Calculated properties

hydroxylated m-ZrO2(-111) at a bridging OH coverage of 4.5 nm⁻², surface Zr atom (bonded to 6 O, and to O of the adsorbate; 1.6 Å below the adsorbate-free surface's top heavy atom) beside intact adsorbed Mo(CO)6, surface concentration Γ = 0.75 nm⁻²
functional: PBEsol ΔSCF on r2SCAN+rVV10 geometries
remark: its lab check passed, but had no case like this; its calibration, in a metal, may not carry over; less sure for a transition metal in a compound
Zr 3d5/2 BE (vs. E_vac of the adsorbate-free surface, one-point calibration to experiment): 185.60 eV